WC gives BaSrPb4Te6 (C2/m) (remark: doubtful: it includes the strain energy of another functional's geometry) an enthalpy of mixing ΔH_mix from the Immm end members SrPb2Te3 and BaPb2Te3 of -0.279 meV atom⁻¹.